LDA predicts that the intermetallic ZrAg2In(1 1 0) surface (Fm-3m, No. 225) (9.5 Å film) (remark: doubtful: it includes the strain energy of another functional's geometry) has an E_surf of 1.53 J/m².